Computed values

| Crystal | Symmetry | Case | Theory | Result |
|---|---|---|---|---|
| PtCo2Pd5 | Pm, monoclinic | - | MACE-MPA-0 (machine-learned potential) | lowest optical phonon at the zone centre (negative if imaginary) 75.77 cm⁻¹ |
| SnHgSeTe | Pmm2, orthorhombic | +4.5% uniaxial strain along [010], other dimensions held | rSCAN | density of states within about 0.2 eV of the Fermi level 0.182 states/eV per atom; mean Fermi velocity 6.340 10⁵ m/s; energy relative to the unstrained cell 15.19 meV/atom; uniaxial stress, positive in tension 3.352 GPa |